Calculated properties

trigonal InGa5AsSb5 (P3m1, #156) by HSE06 -> computed gap between filled and empty levels 0.000 eV